According to r2SCAN+rVV10, a rearranged OH-bearing amorphous InGaZnO4 slab with 5.2 F atoms per nm² in place of OH (1.16 nm² supercell) (remark: one patch of a glass that a learned potential made) has a mean Bader charge before the modification (surface Ga bonded to 1 F of the added atoms) of 1.96 e, a mean Bader charge after the modification (surface Ga bonded to 1 F of the added atoms) of 2.00 e, a mean length of the intact back bonds to O before the modification (surface Ga bonded to 1 F of the added atoms) of 1.887 Å and a mean length of the intact back bonds to O after the modification (surface Ga bonded to 1 F of the added atoms) of 1.879 Å.